First-principles data

compound & system & method & remark & result \\
\hline
substitutional In at a site 0.3 Å below the Ru(10$\bar{1}$1) surface & - & BEEF-vdW on rescaled rev-vdW-DF2 geometries & the same calculation in rev-vdW-DF2 missed its lab check on pure metals & substitution energy (In taken from gaseous InH3 minus 3/2 H2, Ru returned to solid Ru) -3.04 eV; segregation energy (from the like site 4.4 Å deep, negative if this site is favored) -2.06 eV \\
Ni/Si-terminated NiSi(010) with one Si atom 3.3 Å below the surface replaced by Zn & c > a > b cell setting & r2SCAN+rVV10 on rescaled rev-vdW-DF2 geometries & the same calculation in rev-vdW-DF2 missed its lab check on pure metals & substitution energy (Zn taken from solid Zn, Si returned to solid Si) 0.63 eV; segregation energy (from the like site 5.0 Å deep, negative if this site is favored) -0.07 eV \\
single Br-for-Si substitution 0.7 Å under the mixed Si–Ti termination of TiSi(210) & a > c > b, Br off-site after relaxation & r2SCAN+rVV10 on rescaled rev-vdW-DF2 geometries & the same calculation in rev-vdW-DF2 missed its lab check on pure metals & substitution energy (Br taken from gaseous HBr minus ½ H2, Si returned to solid Si) 0.23 eV; segregation energy (from the like site 5.0 Å deep, negative if this site is favored) -3.04 eV \\
Ga substituting for one Si atom in the outermost atomic layer of Si-terminated ZrSi$_{2}$(021) & c shortest, b longest axis (c < a < b) & BEEF-vdW on rescaled rev-vdW-DF2 geometries & the same calculation in rev-vdW-DF2 missed its lab check on pure metals & substitution energy (Ga taken from gaseous GaH3 minus 3/2 H2, Si returned to solid Si) -1.31 eV; segregation energy (from the like site 5.6 Å deep, negative if this site is favored) -0.29 eV \\
single Nb-for-Co substitution 1.9 Å under the mixed Co–Si termination of CoSi$_{2}$(110) & Nb moves off-site on relaxation & BEEF-vdW on rescaled rev-vdW-DF2 geometries & the same calculation in rev-vdW-DF2 missed its lab check on pure metals & substitution energy (Nb taken from solid Nb, Co returned to ferromagnetic solid Co) 1.46 eV \\